Computed values

Tl₃CuF₆ (space group I4/mmm, #139) by r2SCAN+U => electrons per atom (filled shells, Tl 6s) 1.6, band centre from the valence band top (filled shells, Tl 6s) -4.08 eV, electrons per atom (filled shells, Tl 6p) 0.5, band centre from the valence band top (filled shells, Tl 6p) -4.96 eV, electrons per atom (filled shells, Cu 3d) 9.1, band centre from the valence band top (filled shells, Cu 3d) -4.11 eV